Simulation summary

Q: What does HSE06-D3(BJ)//r2SCAN+rVV10 give for the etch step (*N)2(*NH)SiH + HF(g) + NH3(g) → (*N)2SiHF···*NH2 + NH3(g) (HF adding across the Si-N back bond (to *NH), with NH3 as the proton's relay) on β-Si$_{3}$N$_{4}$(0001) with 6.0 × 10¹⁴ Si-H and 6.0 × 10¹⁴ NH cm⁻² (1.50 nm² cell) (remark: not checked against measurements)?
A: The co-adsorption energy of both molecules before reaction (negative if bound) is -1.11 eV, the reaction energy (from the separated reactants to the separated products) is 0.09 eV, the reaction energy (from the separated reactants to the adsorbed products, before desorption) is -0.12 eV and the desorption energy of the gaseous product is 0.21 eV.

Q: What does rev-vdW-DF2//r2SCAN+rVV10 give for the etch step (*CH2)SiF2(CH3) + HF(g) + H2O(g) → *CH3 + H2O(g) + SiF3(CH3)(g) (HF breaking the last Si-C back bond, with H2O as the proton's relay) on α-cristobalite SiO$_{2}$(101) with 4.9 single Si-OH groups per nm² (1.63 nm² cell) (remark: not checked against measurements)?
A: The co-adsorption energy of both molecules before reaction (negative if bound) is -1.23 eV, the reaction energy (from the separated reactants to the separated products) is -1.15 eV, the reaction energy (from the separated reactants to the adsorbed products, before desorption) is -2.06 eV and the desorption energy of both gaseous products is 0.90 eV.